Simulation summary

| Crystal | Space group | Functional | Average DOS within approximately ±0.2 eV of the Fermi level [states/eV per atom] | Voigt–Reuss–Hill shear modulus [GPa] | Aggregate Young's modulus Y (VRH) [GPa] | Elastic stiffness constant C11 [GPa] | Elastic stiffness constant C12 [GPa] | Elastic stiffness constant C13 [GPa] |
|---|---|---|---|---|---|---|---|---|
| tetragonal TiMo5Al2 | P-4m2, tetragonal | PBEsol | 0.548 | 115.3 | 294.2 | 424.9 | 118.8 | 120.5 |